Computed values

Compound & Case & Theory & Remark & Relative contribution of the named vibration to the band [%] \\
\hline
Si(001)-(2×1):H surface (termination intact outside the sites involved) & band of the symmetric stretch of H bonded to B and Si (mixed with the antisymmetric stretch of H bonded to B and Si; one mode per cell) at the reacting site after the step B2H6(g) → BH3* + BH3(g) (at the two atoms of one dimer (bare Si and bare Si)), 2.4 nm² cell & r²SCAN+rVV10 & the product may have lower forms & 64 \\
(101) surface of α-cristobalite SiO$_2$ with 4.9 Q³ silanols/nm² & band of the bend of OH bonded to Si (the lower in wavenumber of 2 such; 2 modes per cell) at the reacting site after the step Hf-O-H* + HfCl4 → Hf-O-HfCl3* + HCl (earlier: HfCl4 binds at O-H and loses Cl as HCl, then H2O replaces the grafted group's Cl with OH, releasing HCl (three times)), 1.6 nm² cell & r²SCAN+rVV10 & the product may have lower forms; less sure, as it couples to atoms that were held & 78 \\